Computed values

monoclinic Ag1 O1 P2 Y2 in C2/m
functional: HSE06 with spin–orbit coupling
intrinsic σ/τ along the most conductive axis at room temperature: 0.0040 ×10¹⁸ per Ω m s
intrinsic σ/τ along the most conductive axis at 600 K: 0.40 ×10¹⁸ per Ω m s
intrinsic σ/τ along the most conductive axis at 900 K: 2.2 ×10¹⁸ per Ω m s
undoped electrical conductivity normalised by relaxation time τ (second principal axis, 300 K): 0.0024 ×10¹⁸ per Ω m s
undoped electrical conductivity normalised by relaxation time τ (second principal axis, 600 K): 0.20 ×10¹⁸ per Ω m s
undoped electrical conductivity normalised by relaxation time τ (second principal axis, 900 K): 1.0 ×10¹⁸ per Ω m s

1T-PtS2
functional: HSE06 with spin–orbit coupling
ratio of a-axis electrical conductivity to relaxation time at 600 K without doping: 5.4e-05 ×10¹⁸ per Ω m s
ratio of a-axis electrical conductivity to relaxation time at 900 K without doping: 0.0076 ×10¹⁸ per Ω m s
intrinsic electrical conductivity in the c direction divided by the relaxation time at 600 K: 6e-05 ×10¹⁸ per Ω m s
intrinsic electrical conductivity in the c direction divided by the relaxation time at 900 K: 0.0078 ×10¹⁸ per Ω m s

Sr2Zn2Sb2O in P63/mmc
functional: r2SCAN with spin–orbit coupling
remark: The undoped crystal's own electrons and holes change the coefficient by 10 μV/K or more up to 10¹⁸ per cm³ at 900 K, and the second set's often at heavier doping and lower temperature too. Those values hang on the gap, and on giving electrons and holes the same relaxation time. r2SCAN usually makes a gap too narrow. HSE06 gives these bands a gap of 0.94 eV
ratio of a-axis electrical conductivity to relaxation time at 600 K without doping: 0.0073 ×10¹⁸ per Ω m s
ratio of a-axis electrical conductivity to relaxation time at 900 K without doping: 0.13 ×10¹⁸ per Ω m s

chalcopyrite BeGeP2
functional: r2SCAN with spin–orbit coupling
remark: The undoped crystal's own electrons and holes change the coefficient by 10 μV/K or more up to 10¹⁸ per cm³ at 900 K, and the second set's often at heavier doping and lower temperature too. Those values hang on the gap, and on giving electrons and holes the same relaxation time. r2SCAN usually makes a gap too narrow. HSE06 gives these bands a gap of 1.58 eV
intrinsic σ/τ at 600 K: 0.00013 ×10¹⁸ per Ω m s
intrinsic σ/τ at 900 K: 0.0098 ×10¹⁸ per Ω m s

Ba2PdH4 in Pnma
functional: r2SCAN with spin–orbit coupling
intrinsic σ/τ at 900 K: 0.00016 ×10¹⁸ per Ω m s

Heusler LiAg2In in Fm-3m
functional: r2SCAN with spin–orbit coupling
remark: The undoped crystal's own electrons and holes change the coefficient by 10 μV/K or more up to 10²¹ per cm³ at 300 K, up to 10²¹ at 600 K and up to 10²¹ at 900 K, and the second set's often at heavier doping and lower temperature too. Those values hang on the overlap, and on giving electrons and holes the same relaxation time. r2SCAN can close a real gap
intrinsic σ/τ at room temperature: 1400 ×10¹⁸ per Ω m s
intrinsic σ/τ at 600 K: 1400 ×10¹⁸ per Ω m s
intrinsic σ/τ at 900 K: 1400 ×10¹⁸ per Ω m s

tetragonal Ni4 Sb4 Ti2 Zr1 in I-42m
functional: r2SCAN with spin–orbit coupling
remark: The undoped crystal's own electrons and holes change the coefficient by 10 μV/K or more up to 10¹⁸ per cm³ at 600 K and up to 10¹⁹ at 900 K, and the second set's often at heavier doping and lower temperature too. Those values, of which some even have their sign reversed, hang on the gap, and on giving electrons and holes the same relaxation time. HSE06 gives these bands a gap of 0.92 eV
intrinsic σ/τ at 600 K: 0.0075 ×10¹⁸ per Ω m s
intrinsic σ/τ at 900 K: 0.18 ×10¹⁸ per Ω m s

monoclinic CoAs2
functional: HSE06 with spin–orbit coupling
intrinsic σ/τ at room temperature: 0.010 ×10¹⁸ per Ω m s
intrinsic σ/τ at 600 K: 0.55 ×10¹⁸ per Ω m s
intrinsic σ/τ at 900 K: 2.9 ×10¹⁸ per Ω m s